Simulation summary

Cs₂FeInF₆ (#225) by r2SCAN+U → formation enthalpy -2.68 eV atom⁻¹